Task: estimate the DFT (r2SCAN) result for an O atom (bonded to 3 In; 2.67 Å from the defect) at an O vacancy holding one H (charge -1; as H on metal; the missing O was bonded to 4 In; nearest metals In at 2.1 Å, In at 2.1 Å, In at 2.5 Å, In at 2.6 Å and In at 2.8 Å) in amorphous In-Ga-Zn oxide (In:Ga:Zn = 3:1:1) (remark: not checked against measurements; a learned potential made the glass; it may ionize in a larger cell; metals trap two of the electrons, and in HSE06 such forms are almost never as stable as charge +1; without the cell's charged background, about 0.2 eV higher per unit of positive charge; with the core hole its sign may differ).
Answer: initial-state O 1s core-level shift (CLS) from the mean O binding energy in the defect-free film -0.87 eV and O 1s binding energy shift without final-state effects, relative to the same atom in the absence of the defect 0.05 eV

Q: What does RPBE on r²SCAN+rVV10 geometries give for a wurtzite Al$_{0.67}$Sc$_{0.33}$N(0001) film sandwiched between two Pt(111) electrodes under short-circuit boundary conditions (8 cation planes thick, ordered alloy with zigzag chains of the rarer cation, fcc Pt strained to fit the film, abrupt single-domain model, with 1 N removed and 1 O added for each outermost cation at its top interface) (remark: not checked against measurements; a band edge is near the Fermi level in r2SCAN+rVV10, so carriers may spill into the film)?
A: The difference in electron barrier height averaged over both contacts (upward minus downward polarisation) is -1.18 eV.

Q: What does RPBE//r²SCAN+rVV10 give for the reaction HCl(g) → HCl(surface, split or whole) on HCl-dosed m-WO$_3$(001), initially clean, at an uptake of 5.5 HCl nm⁻² (1.08 nm² cell) (remark: not checked against measurements)?
A: The coverage-averaged reaction energy, 0 → this coverage is -0.03 eV and the average reaction energy from 3.7 per nm² to this coverage is -0.32 eV.

Q: What does harmonic transition-state theory on optB88-vdW//rev-vdW-DF2 give for the cleavage of CH$_3$CH$_2$OH* into CH$_3$CHOH* and H* on the (0001) face of ruthenium predosed with 3.1 Me-amd per square nanometre (1.59 nm² cell, Me-amd: N,N'-dimethylacetamidinate) (remark: the same calculation in rev-vdW-DF2 missed its lab check on clean surfaces' barriers)?
A: The decadic logarithm of the forward rate coefficient in s⁻¹ at 200 °C is 1.0, the decadic logarithm of the forward rate coefficient in s⁻¹ at 300 °C is 2.9, the decadic logarithm of the forward rate coefficient in s⁻¹ at 400 °C is 4.3, the lg(k$_{rev}$/s⁻¹) at 300 °C, site-normalised, unit coverages is 7.4 and the log10 of the probability of reaction per impinging gas molecule at 300 °C, provided the layer does not block it is -9.0.

Q: What does BEEF-vdW on rev-vdW-DF2 geometries give for an ordered monolayer of the phosphonic acid C6H2F5O3P (R-PO(OH)2 → RPO3H* + H*, R = pentafluorophenyl, H* on a surface anion) on uncoated wurtzite-phase ZnO (10$\bar{1}$0) (3.98 molecules per nm², 2 per cell) (remark: not checked against measurements; protons moved, so the layer isn't quite the equation's product)?
A: The reaction energy per molecule relative to the uncoated surface and gas-phase molecules (negative = favorable) is -2.73 eV.

Task: estimate the rev-vdW-DF2 result for the band of the rock of NH2 bonded to Si (mixed with the twist of NH2 bonded to Hf and Si; the higher in wavenumber of 2 such; one mode per cell) at the reacting site after the step N-H* + N-Hf(NH2)3* → (N)2Hf(NH2)2* + NH3 (earlier: HfCl4 binds at N-H and loses Cl as HCl, then NH3 replaces the grafted group's Cl with NH2, releasing HCl (three times)) on β-Si3N4(0001) with 6.0 NH2 and 6.0 NH per nm² (1.5 nm² cell) (remark: not checked against measurements; the product may have lower forms).
Answer: infrared intensity per cell for polarization perpendicular to the surface 0.5 km/mol

Task: estimate the r²SCAN+rVV10 result for pyridine adsorbed on chlorinated α-Al2O3(0001), with 5.1 terminal Cl and 5.1 bridging OH per nm² (coverage 0.73 per nm², intact) (remark: not checked against measurements; at best metastable, as a reacted form is lower in r2SCAN+rVV10).
Answer: adsorbate binding energy E$_b$ (more negative = stronger binding) -1.15 eV

Q: What does LAK on r²SCAN geometries give for 4H-SiC (space group P6₃mc) with 0.781% of the C atoms replaced by Bi (3.8×10²⁰ cm⁻³) (periodic array of neutral dopants, site beside 4 Si (hexagonal), at the undoped r2SCAN lattice, site symmetry 3m, no spin-orbit coupling) (remark: not checked against measurements; another form is close in energy, and other methods may prefer it; its carriers are neither clearly free nor bound)?
A: The calculated ⟨E$_{IB}$⟩ − E$_V$ of the lowest majority-spin gap impurity band is 0.35 eV, the calculated bottom of the lowest majority-spin impurity band in the gap, above the valence band edge is 0.13 eV, the calculated upper edge of the lowest impurity band for majority spin in the forbidden gap relative to the valence-band top is 0.67 eV, the lowest in-gap impurity-band filling (majority spin) is 100 %, the localization on Bi of the lowest majority-spin impurity band in the gap is 27 % and the Bi neighbor projection of the lowest majority-spin in-gap impurity band is 14 %.

Task: estimate the PBE0-D3(BJ)/SMD//B3LYP-D4 with no outer waters result for the complexation reaction [Zr(OH)$_4$(H$_2$O)$_2$] + C$_7$H$_6$O$_3$ ⇌ [Zr(C$_7$H$_5$O$_3$)(OH)$_3$(H$_2$O)$_2$] + H$_2$O in aqueous medium (ligand, in any protonation state: salicylate) (remark: not checked against measurements, and ωB97M-V/SMD's mean absolute error on binding constants is 9.3 log units).
Answer: base-10 logarithm of the equilibrium constant at 25 °C 6.7

Q: What does PBE0-D3(BJ)/SMD//B3LYP-D4 with no outer waters give for the aqueous conversion of [Hf(C6H12NO3)(OH)(H2O)2] (capped octahedral, singlet, ligand bound by 3 alcohol O and 1 amine N) to [Hf(C6H13NO3)(OH)2] (octahedral, singlet, ligand bound by 2 alcohol O, 1 alcohol OH and 1 amine N, protonated at coordinated alcohol O) (balanced by liquid water; ligand, in any protonation state: triethanolamine) (remark: not checked against measurements)?
A: The standard ΔG at 25 °C is -5.0 kJ/mol.

Task: estimate the r²SCAN+rVV10 result for an unsupported 8-cation-layer (011) slab cleaved from ferroelectric o-HfO$_2$ (Pca21) (polar axis c, with 2 H2O taken up on each face per 37 Å² cell) (remark: not checked against measurements; the bare film is only metastable; sensitive to the arrangement of H).
Answer: ionization energy shift with respect to the bare film (referenced to the bulk band edge, average of both faces) -0.44 eV

Task: estimate the r²SCAN+rVV10 result for PH$_3$ on the SrO-terminated, hydroxylated tetragonal SrTiO$_3$(001) surface (3.3 nm⁻² OH bridging two Sr atoms, 3.3 nm⁻² lattice OH) (coverage 0.83 per nm², intact) (remark: not checked against measurements; the real surface's reconstruction is left out; the surface is metastable, as it has a lower form).
Answer: adsorbate binding energy E$_b$ (more negative = stronger binding) -0.42 eV

Q: What does rev-vdW-DF2 give for the reaction Ni(CH2CHCH2)2* → Ni(CH2CHCH2)(CH2CCH2)* + H* on Ni-terminated δ-Ni2Si(100) (axes b < a < c) precovered with 2.9 CH2CHCH2 per nm² (1.05 nm² cell) (remark: this method missed its lab check on clean surfaces' barriers; the layer rearranges into a higher form than its reference, and a lower one may exist)?
A: The activation energy from the adsorbed reactant is 1.24 eV and the transition-state energy relative to the gas-phase reactant is 0.39 eV.

Task: estimate the optB88-vdW//rev-vdW-DF2 result for CCHCH2CHC adsorbed on Pt(111) (remark: the same calculation in rev-vdW-DF2 missed its lab check).
Answer: formation energy referenced to gas-phase CH$_4$ and H$_2$ 4.58 eV

Task: estimate the DFT (PBEsol) result for an isolated tungsten adatom on the (111) surface of rhodium subjected to 1.5% tensile biaxial strain (remark: not checked against measurements).
Answer: lowest-barrier direction's hop activation energy 0.471 eV

Q: What does r²SCAN molecular dynamics give for a recoiling Sb atom in GaSb (F-43m) (bonded to 4 Ga, 144-atom cell at 0 K, kicked along [-0.2 -1 -0.57], 29° from pointing at a bonded neighbour, on a line that passes 1.3 Å from the Ga atom 2.3 Å ahead, one trajectory after a recoil of 14.3 eV)?
A: The time of maximum E$_{pot}$ is 250.6 fs, the PKA displacement at the potential energy maximum is 2.79 angstrom, the closest approach between any two gallium atoms in the cell is 2.56 angstrom, the d$_{min}$(Ga–Sb) reached in the cell is 1.99 angstrom and the closest approach between any two antimony atoms in the cell is 2.60 angstrom.

Q: What does HISS give for H interstitial near the amorphous Al$_2$O$_3$/amorphous Si$_3$N$_4$ interface (4.0 Å into the amorphous Si3N4 from interface 2, bonded to 1 N at charge +1, bonded to 1 N at charge -1) (remark: one site in one model; the H stays a proton, with its electrons on the stack's own atoms; the same calculation in HSE06 missed its lab check)?
A: The E$_t$ − E$_v$ (+1/-1), a-Si$_3$N$_4$ is 3.47 eV.

Task: estimate the harmonic transition-state theory on rev-vdW-DF2 result for the reaction Al(N(CH3)2)3* → Al(N(CH3)2)2* + N(CH3)2* on Al-terminated Ni2Al3(10-11) (remark: this method missed its lab check on barriers).
Answer: decadic logarithm of the forward rate coefficient in s⁻¹ at 200 °C 4.2, decadic logarithm of the forward rate coefficient in s⁻¹ at 300 °C 5.8, decadic logarithm of the forward rate coefficient in s⁻¹ at 400 °C 6.9, lg(k$_{rev}$/s⁻¹) at 300 °C, site-normalised, unit coverages 4.5 and reactive sticking coefficient at 300 °C (log10) 0.0

Q: What does r²SCAN on HSE06 geometries give for S substituting for O (SO) in ordered Hf$_{0.5}$Zr$_{0.5}$O$_2$ (Pc) (polar orthorhombic phase, Hf and Zr in alternate (001) planes, charge +3, spin 1/2, on the O site with 2 Hf and 1 Zr at a mean 2.11 Å, about C1 symmetry, nucleus: O with 2 Hf at 2.01 to 2.14 Å and 2 Zr at 2.23 to 2.33 Å, 4.15 Å from the atom with the most spin) (remark: this charge is never the stable one; in a test radical the isotropic part was over 25% off the all-electron value)?
A: The ¹⁷O isotropic hyperfine coupling constant is -5.42 MHz and the uniaxial hyperfine constant b of the oxygen-17 nucleus (A∥ = a + 2b) is -3.37 MHz.

Q: What does DFT (PBEsol) give for the band of the bend of CH bonded to two C and Ru (mixed with the C-C stretch of CH3 bonded to C; C-C stretch of CH2 bonded to C and Ru; the higher in wavenumber of 2 such; one mode per cell) at the reacting site after the step O-H* + Ru(EtCp)(dmpd) → O-Ru(dmpd)* + EtCpH (dmpd = 2,4-dimethylpentadienyl) on hydroxylated (101) face of α-cristobalite SiO$_2$ with 4.9 OH nm⁻² present as single silanols (1.6 nm² cell) (remark: not checked against measurements; the product may have lower forms; rough, from few k-points)?
A: The infrared intensity per cell, sum of the two in-plane polarizations is 0.3 km/mol.

Task: estimate the r²SCAN+rVV10 result for polar orthorhombic (Pca21) ZrO2 with Y on 9.38% of the cation sites and V on 9.38% of the cation sites (stress-free, one quasi-random Zr26Y3V3O64 cell, uniform polarization reversal through the tetragonal structure) (remark: the polar phase is strongly distorted).
Answer: mean anion displacement between the two polarization states, relative to the cations 0.402 angstrom and effective charge per anion over the polarisation reversal path -1.97 e

Task: estimate the HSE06-D3(BJ)//r²SCAN+rVV10 result for the etch step (*Ge)(*GeH)GeF2 + HF(g) + H2O(g) → (*GeH)GeF3 + *GeH + H2O(g) (HF breaking the Ge-Ge back bond, with H2O as the proton's relay; once the site has reacted with 1 HF) on hydrogen-terminated germanium (110) with one Ge-H bond per top-layer atom (1.36 nm² cell) (remark: r2SCAN+rVV10 missed its lab check on barriers; a higher saddle may lie on the way; other bonds change too).
Answer: reaction barrier measured from the adsorbed initial state 4.30 eV, transition-state energy minus the sum of the isolated reactant energies 3.36 eV and reverse barrier from the adsorbed products 2.78 eV

Q: What does optB88-vdW//rev-vdW-DF2 give for Mo(N(CH3)2)4 adsorbed on Si-terminated tetragonal MoSi2(112) precovered with 4.8 I per nm² (1.65 nm² cell) (remark: the same calculation in rev-vdW-DF2 missed its lab check on clean surfaces; includes a transfer of charge that depends on the cell, and is probably overstated; an adsorbed state may be short-lived; it binds differently on the clean surface)?
A: The adsorption energy difference from the bare surface (positive if weaker) is 1.37 eV.

Task: estimate the ωB97M-V/C-PCM//B3LYP-D4 result for low-k OSG hydrolysis in water with H$_3$PO$_4$ assisting (cluster Si(CH$_3$)$_2$(OH)-OH, Si-O bond broken) (3 further explicit waters, etchant at 1 mol/L, an alternative to the lowest path found, associative path) (remark: this method missed its lab check).
Answer: Gibbs free energy of activation ΔG‡ at 25 °C for the greatest climb from the reactants or any previously reached minimum 97.6 kJ/mol